Computed values

formula	space group	case	theory	remark	result
ordered NbS0.5Se1.5	P-6m2	neutral niobium-site vacancy (V(Nb)) (site 3 of 3), 36-atom cell	vdW-DF-C09	doubtful: the cells may differ in a second way, such as a distortion that only some of them made, so their differences needn't come from the stated change	electronic DOS in a window of about ±0.4 eV centered on the Fermi energy 0.740 states/eV per atom
La2Rh4AuAs3	P-4m2	neutral Rh interstitial, 30-atom cell	PBEsol	doubtful: the average over energy may be far from the value at the Fermi level itself, and can even change the other way	electronic DOS in a window of about ±0.4 eV centered on the Fermi energy 0.568 states/eV per atom
In5PtZr	P4/mmm	aluminum on the indium site (Al(In)) (11-fold site), 1 in 20	r²SCAN	-	electronic DOS in a window of about ±0.4 eV centered on the Fermi energy 0.410 states/eV per atom
RuZr5	C2/m	titanium on the zirconium site (Ti(Zr)) (13-fold site), 1 in 30	r²SCAN	-	electronic DOS in a window of about ±0.4 eV centered on the Fermi energy 1.089 states/eV per atom
ordered AgSn1.5Ge0.5Te3	P-1	neutral germanium-on-tellurium antisite defect (Ge(Te)) (next to 2 Ag, 1 Ge and 3 Sn), 36-atom cell	PBEsol	-	electronic DOS in a window of about ±0.4 eV centered on the Fermi energy 0.375 states/eV per atom
AlWMoTa	I4/mmm	-	OFR2	-	electronic DOS in a window of about ±0.4 eV centered on the Fermi energy 0.877 states/eV per atom; alloy formation enthalpy from the P4/mmm parent compounds Ta2WAl and Mo2WAl 49.62 meV per atom
Ni2PtRhGe2	P4mm	-	LDA	-	electronic DOS in a window of about ±0.4 eV centered on the Fermi energy 0.522 states/eV per atom
RhB	P63/mmc	neutral Rh vacancy, 32-atom cell	LAK	-	electronic DOS in a window of about ±0.4 eV centered on the Fermi energy 0.168 states/eV per atom
Ta5Nb3C2N2	P3m1	V substituting for Nb (site 1 of 3), 1 in 12	PBEsol	-	electronic DOS in a window of about ±0.4 eV centered on the Fermi energy 0.379 states/eV per atom
AlTe	Fm-3m	-	LDA	-	electronic DOS in a window of about ±0.4 eV centered on the Fermi energy 0.412 states/eV per atom
Pt4BaB4	I4/m	aluminum on the boron site (Al(B)), 1 in 12	rev-vdW-DF2	-	electronic DOS in a window of about ±0.4 eV centered on the Fermi energy 0.262 states/eV per atom
MgRuCoGe	F-43m	neutral Ge-on-Mg antisite, 32-atom cell	PBEsol	-	electronic DOS in a window of about ±0.4 eV centered on the Fermi energy 0.521 states/eV per atom
Co2Ni2GeSi3	Pm	Pt substituting for Co (10-fold site), 1 in 8	HSE06	-	electronic DOS in a window of about ±0.4 eV centered on the Fermi energy 0.177 states/eV per atom
FeAlSi	I4mm	neutral Al vacancy, 27-atom cell	HSE06	-	electronic DOS in a window of about ±0.4 eV centered on the Fermi energy 0.105 states/eV per atom; spin polarisation of the electronic states near the Fermi level 25.38 %; cell spin magnetic moment 7.993 μ_B; largest on-site spin moment 1.703 μ_B
Ag3AuY4	P4/mmm	-	rVV10	-	electronic DOS in a window of about ±0.4 eV centered on the Fermi energy 0.814 states/eV per atom
Sn4CuPd	Fmmm	neutral palladium-site vacancy (V(Pd)), 24-atom cell	PBEsol	-	electronic DOS in a window of about ±0.4 eV centered on the Fermi energy 0.423 states/eV per atom
Hf5Ga2Sb	Fmmm	-	OFR2	-	electronic DOS in a window of about ±0.4 eV centered on the Fermi energy 0.982 states/eV per atom
beta-WB	Cmcm	Zr substituting for W, 1 in 14	PBEsol	-	electronic DOS in a window of about ±0.4 eV centered on the Fermi energy 0.367 states/eV per atom
ScHfZnIn	P4mm	Ga substituting for Zn, 1 in 8	r²SCAN	-	electronic DOS in a window of about ±0.4 eV centered on the Fermi energy 0.705 states/eV per atom
Cs2AgPbCl6	I4/m	neutral Ag-on-Pb antisite, 40-atom cell	LDA	-	electronic DOS in a window of about ±0.4 eV centered on the Fermi energy 0.216 states/eV per atom
Sn2CoZr6	P-62m	scandium on the zirconium site (Sc(Zr)) (13-fold site), 1 in 18	r2SCAN+SOC	-	electronic DOS in a window of about ±0.4 eV centered on the Fermi energy 0.969 states/eV per atom
Pt6TeSe5	R32	-	SCAN	-	electronic DOS in a window of about ±0.4 eV centered on the Fermi energy 0.531 states/eV per atom
Sn2Pb3HgSe6	C2/m	-	vdW-DF-C09	-	electronic DOS in a window of about ±0.4 eV centered on the Fermi energy 0.120 states/eV per atom
Pd5In	R32	neutral B interstitial, 24-atom cell	PBEsol	-	electronic DOS in a window of about ±0.4 eV centered on the Fermi energy 0.652 states/eV per atom
AlSc2Ca2Se6	C2/m	-	SG4	-	electronic DOS in a window of about ±0.4 eV centered on the Fermi energy 0.341 states/eV per atom; alloy formation enthalpy from the C2/m parent compounds Ca2Sc3Se6 and Ca2Al3Se6 7.811 meV per atom
ordered W0.5Mo0.5CuAl4	P312	-	r²SCAN	-	electronic DOS in a window of about ±0.4 eV centered on the Fermi energy 0.547 states/eV per atom
Ti2Co	Fd-3m	-	HSE06	-	electronic DOS in a window of about ±0.4 eV centered on the Fermi energy 0.712 states/eV per atom
In2Ga6As6BiP	Pm	-	r2SCAN-L	-	electronic DOS in a window of about ±0.4 eV centered on the Fermi energy 0.057 states/eV per atom
Zn3Cu2Sc3	P-62m	mercury on the zinc site (Hg(Zn)), 1 in 9	OFR2	-	electronic DOS in a window of about ±0.4 eV centered on the Fermi energy 0.772 states/eV per atom
AlPdV6	Pm-3	neutral palladium-site vacancy (v(Pd)), 32-atom cell	vdW-DF2	-	electronic DOS in a window of about ±0.4 eV centered on the Fermi energy 1.393 states/eV per atom
Sc5Ge2Te2	Cmce	neutral Sc-on-Ge antisite, 36-atom cell	HISS	-	electronic DOS in a window of about ±0.4 eV centered on the Fermi energy 0.611 states/eV per atom
PtCo2Fe	P4mm	neutral cobalt-site vacancy (V(Co)) (next to 8 Co and 4 Fe), 32-atom cell	optPBE-vdW	-	electronic DOS in a window of about ±0.4 eV centered on the Fermi energy 1.056 states/eV per atom; spin polarisation of the electronic states near the Fermi level -48.77 %; cell spin magnetic moment 48.72 μ_B; largest on-site spin moment 2.732 μ_B